| Formula | System | Functional | Remark | Result |
|---|---|---|---|---|
| Ga-Zn-O in the amorphous phase (Ga:Zn at. ratio 5:1) | O atom (bonded to 3 Ga; 2.95 Å from the defect) at an O vacancy with one H 3.9 Å away (charge +1; as H on metal; the missing O was bonded to 3 Ga; the metals nearest to the vacant site are Ga at 1.8 Å, Ga at 2.1 Å, Ga at 2.4 Å, Ga at 2.9 Å and Ga at 3.2 Å) | r2SCAN meta-GGA | such values missed their lab check; a learned potential made the glass | quadrupole coupling C_Q of ¹⁷O 5.42 MHz; field-gradient asymmetry η 0.19 |
| amorphous mixed oxide of indium, gallium and zinc in the atomic proportions 3:1:1 | O atom (bonded to 2 In, 1 Ga and 1 Zn; 2.65 Å from the defect) at an O vacancy holding one H (charge +1; as H on metal; the missing O was bonded to 1 In and 2 Ga; nearest metals Ga at 1.9 Å, Ga at 2.2 Å, In at 2.8 Å, In at 3.4 Å and In at 3.5 Å) | HSE06 on r2SCAN geometries | such values missed their lab check; a learned potential made the glass | quadrupole coupling C_Q of ¹⁷O -2.83 MHz |
| In-Ga-O in the amorphous phase (In:Ga at. ratio 1:5) | O atom (bonded to 3 Ga; 1.75 Å from the defect) at an O vacancy holding two H (charge +2; as one H on metal and a hydroxyl; the missing O was bonded to 3 Ga; nearest metals Ga at 1.9 Å, Ga at 2.2 Å, Ga at 2.3 Å, In at 3.5 Å and Ga at 3.7 Å) | HSE06 on r2SCAN geometries | such values missed their lab check; a learned potential made the glass | quadrupole coupling C_Q of ¹⁷O 5.70 MHz |
| amorphous In-Ga oxide (In:Ga = 1:2) | O atom (bonded to 3 Ga; 2.98 Å from the defect) at interstitial H (charge +1; as a hydroxyl; nearest metals Ga at 2.5 Å, Ga at 2.6 Å, Ga at 2.8 Å, Ga at 2.9 Å and In at 3.1 Å) | LAK on r2SCAN geometries | such values missed their lab check; a learned potential made the glass; includes a lasting rearrangement of the glass | quadrupole coupling C_Q of ¹⁷O 4.74 MHz |
| amorphous mixed oxide of indium, gallium and zinc in the atomic proportions 1:4:1 | O atom (bonded to 1 In and 2 Ga; 2.71 Å from the defect) at an O vacancy holding one H (charge +1; as H on metal; the missing O was bonded to 1 In and 2 Ga; nearest metals Ga at 2.1 Å, In at 2.5 Å, Ga at 2.6 Å, Ga at 3.2 Å and Ga at 3.4 Å) | LAK on r2SCAN geometries | such values missed their lab check; a learned potential made the glass | quadrupole coupling C_Q of ¹⁷O -4.35 MHz |
| Ga-Zn-O in the amorphous phase (Ga:Zn at. ratio 1:1) | O atom (bonded to 3 Ga and 1 Zn; 3.33 Å from the defect) at an O vacancy holding one H (charge -1; as H on metal; the missing O was bonded to 1 Ga and 3 Zn; nearest metals Zn at 1.7 Å, Ga at 1.7 Å, Zn at 1.8 Å, Zn at 2.1 Å and Zn at 3.7 Å) | HSE06 on r2SCAN geometries | such values missed their lab check; a learned potential made the glass; it may ionize in a larger cell; metals trap two of the electrons | quadrupole coupling C_Q of ¹⁷O -3.12 MHz |
| In-Zn-O in the amorphous phase (In:Zn at. ratio 2:1) | O atom (bonded to 2 In and 2 Zn; 3.83 Å from the defect) at an O vacancy (charge +2; the missing O was bonded to 1 In and 3 Zn; nearest metals Zn at 1.8 Å, Zn at 2.0 Å, In at 2.7 Å, Zn at 2.7 Å and In at 3.3 Å) | r2SCAN meta-GGA | such values missed their lab check; a learned potential made the glass | quadrupole coupling C_Q of ¹⁷O -2.85 MHz; field-gradient asymmetry η 0.57 |
| amorphous mixed oxide of indium, gallium and zinc in the atomic proportions 3:2:1 | O atom (bonded to 2 In and 1 Ga; 3.41 Å from the defect) at an O vacancy holding one H (charge -1; as H on metal; the missing O was bonded to 1 In, 2 Ga and 1 Zn; nearest metals Ga at 1.8 Å, Ga at 2.2 Å, In at 2.5 Å, Ga at 3.0 Å and Zn at 3.2 Å) | LAK on r2SCAN geometries | such values missed their lab check; a learned potential made the glass; it may ionize in a larger cell; metals trap two of the electrons, and in HSE06 such forms are almost never as stable as charge +1; includes a lasting rearrangement of the glass | quadrupole coupling C_Q of ¹⁷O 4.80 MHz |
| Ga-Zn-O in the amorphous phase (Ga:Zn at. ratio 2:1) | O atom (bonded to 3 Ga; 2.37 Å from the defect) at interstitial H (charge -1; as H on metal; nearest metals Ga at 1.5 Å, Ga at 2.5 Å, Ga at 2.8 Å, Ga at 3.0 Å and Ga at 3.1 Å) | HSE06 on r2SCAN geometries | such values missed their lab check; a learned potential made the glass; usually not the lowest form at this charge | quadrupole coupling C_Q of ¹⁷O 5.64 MHz |
| InGaZnO$_4$ quenched into the amorphous state at 270 K ps⁻¹ | O atom (bonded to 2 In, 1 Ga and 1 Zn; to 2 In and 1 Ga without the defect; 2.79 Å from the defect) at an O vacancy with one H 3.0 Å away (charge -1; as H on metal; the missing O was bonded to 1 In, 1 Ga and 1 Zn; the metals nearest to the vacant site are Zn at 1.6 Å, In at 2.0 Å, Ga at 2.5 Å, Zn at 3.1 Å and Zn at 3.5 Å) | LAK on r2SCAN geometries | such values missed their lab check; a learned potential made the glass; it may ionize in a larger cell; metals trap two of the electrons, and in HSE06 such forms are almost never as stable as charge +1; includes a lasting rearrangement of the glass | quadrupole coupling C_Q of ¹⁷O 3.71 MHz |